{"formula": "AlF3 + SiH2 → Al(SiH2F)F2 (insertion, gas phase)", "xc": "ωB97X-D3(BJ)", "product Al-F distance for the bond that was broken [Å]": 3.33, "Mayer bond order (MBO) of the cleaved Al–F bond in the product": 0.02, "r(Al–Si) for the bond formed in the product [Å]": 2.43, "BO_Mayer(Al–Si) of the new bond in the product": 0.95, "r(Si–F) for the bond formed in the product [Å]": 1.61, "BO_Mayer(Si–F) of the new bond in the product": 1.06}
{"formula": "an isolated pair of neutral Ru and Rh atoms", "case": "lowest electronic state found, classical scattering by the repulsive part of the potential, by centre-of-mass energy", "xc": "scalar-relativistic ωB97M-V", "remark": "not checked against measurements", "diffusion cross-section Q⁽¹⁾ at E = 100 eV [Å²]": 4.45, "diffusion cross-section Q⁽¹⁾ at E = 300 eV [Å²]": 3.01, "diffusion cross-section Q⁽¹⁾ at E = 1000 eV [Å²]": 1.79, "diffusion cross-section Q⁽¹⁾ at E = 3000 eV [Å²]": 0.981}
{"formula": "oxygen–tantalum neutral-atom pair in isolation", "case": "lowest state found, referenced to the free atoms", "xc": "scalar-relativistic MP2", "remark": "not checked against measurements; lacks spin-orbit coupling, which matters here", "interaction potential at an internuclear distance of 1.4 Å [eV]": -4.991, "interaction potential at an internuclear distance of 1.5 Å [eV]": -7.516}
{"formula": "clean (0001) surface of β-Si3N4", "case": "Cl atom (bonded to Al, and to Si of the surface; one of 2 alike) of intact adsorbed AlCl3, areal coverage of 0.67 per square nanometer", "xc": "r2SCAN ΔSCF on r2SCAN+rVV10 geometries", "remark": "not checked against measurements; the surface is metastable, as it has a lower form; at best metastable, as a reacted form is lower", "chemical shift ΔE_b of the chlorine 2p3/2 binding energy relative to chlorine bonded to aluminum in AlCl3 vapour [eV]": -0.03, "Cl 2p3/2 CLS in the initial-state approximation, relative to Cl bonded to Al in isolated AlCl3 molecules [eV]": 1.57, "final-state contribution to the Cl 2p3/2 core-level shift relative to Cl bonded to Al in gas-phase AlCl3 [eV]": -1.60}